crystal; symmetry; system; theory; remark; result
tetragonal LaEuPo2; P4/mmm; -; HSEsol; -; "transverse speed of sound in a polycrystal 1.714 km/s; elastic Debye temperature 172.6 K"
trigonal GaAl2P3; P3m1; -; DFT-PBEsol; -; "lowest optical phonon at the zone centre (negative if imaginary) 79.85 cm⁻¹; mean lattice thermal conductivity at 300 K 44.89 W/(m K); lattice thermal conductivity across the c axis at 300 K 50.70 W/(m K); lattice thermal conductivity along the c axis at 300 K 33.28 W/(m K); mean lattice thermal conductivity at 300 K with a single isotope of each element 45.91 W/(m K)"
hexagonal LaAuSi; P63mc; -; OFR2; -; density of states within about 0.2 eV of the Fermi level 0.480 states/eV per atom
La2PtAl3; R-3m; at 2 GPa; DFT-PBEsol; without LO-TO splitting; highest zone-center phonon frequency 333 cm-1
trigonal In2Ga2S3Se; P3m1; -; PET-MAD-S 1.6+D3(BJ) (machine-learned potential); -; volume 24.5 Å³/atom
trigonal PtAu2; P-3m1; -; DFT (LDA); -; volume 16.1 Å³/atom
Zn5S2Se3; Imm2; +2.4% uniaxial strain along [010]; DFT-PBEsol; -; "lowest optical phonon at the zone centre (negative if imaginary) 56.77 cm⁻¹; mean electronic relative permittivity 6.904; long-wavelength refractive index (mean over directions) 2.627"
orthorhombic Cs2Pd2PtSe4; Fmmm; biaxially strained by -0.75% in the (010) plane; DFT-r2SCAN; -; volume 29.4 Å³/atom
orthorhombic ZrRhPtPd; Pmmm; -; DFT (LDA); -; volume 15.2 Å³/atom
tetragonal IrCuZn4; P4/mmm; -; DFT-PBEsol; without LO-TO splitting; highest zone-center phonon frequency 213 cm-1
trigonal GaAl3As3Sb; P3m1; biaxially strained by +2.4% in the (0001) plane; PET-MAD-S 1.6 (machine-learned potential); -; volume 25.5 Å³/atom
hexagonal ZrMo2N3; P-6m2; -; r²SCAN+SOC; -; density of states within about 0.4 eV of the Fermi level 0.461 states/eV per atom
orthorhombic Lu2InGaN4; Amm2; -; DFT-HSE06; without LO-TO splitting; highest zone-center phonon frequency 623 cm-1
orthorhombic Mg2Hf5Zr3Zn2; Imm2; -; PET-OMat-S (machine-learned potential); -; volume 21.6 Å³/atom
rhombohedral Li3NbSeTe3; R3m; -; DFT-r2SCAN; -; "density 4.281 g/cm³; mean distance to the nearest neighbour 2.609 Å; lattice constant a 11.50 Å; lattice constant c 5.846 Å; mean distance from the Li site to its 5 nearest neighbours 3.140 Å"
monoclinic AlGa3GeSb2Te; Cm; -; DFT-r2SCAN; -; mean electron effective mass 0.13 m_e
In5As2Sb3; Imm2; -1.5% biaxial strain in the (001) plane; HISS; -; volume 31.1 Å³/atom
trigonal NaGaSTe; P-3m1; in the InGaSTe lattice; r²SCAN+D3(BJ); -; "mean distance to the nearest neighbour 2.737 Å; mean distance from the Na site to its 4 nearest neighbours 3.059 Å"
trigonal InGeCrF6; P3; -; TASK; -; net magnetic moment 0.33 μB/atom
MgTi5; P-6m2; -; DFT-PBEsol; without LO-TO splitting; highest zone-center phonon frequency 271 cm-1
Ba2SrPbSe4; P2/m; +1.5% biaxial strain in the (001) plane; DFT (LDA); -; "energy relative to the unstrained cell 2.906 meV/atom; mean in-plane stress, positive in tension 0.972 GPa"
BaHfAs2; P63/mmc; -; WC; -; formation energy -1.08 eV/atom
cubic NaLi3TiS4; P-43m; -; DFT-PBEsol; doubtful; mean electron effective mass 1.72 m_e
CrC4; Pnnm; on the lattice of CrB4; PBEsol+SOC; -; density of states within about 0.4 eV of the Fermi level 0.401 states/eV per atom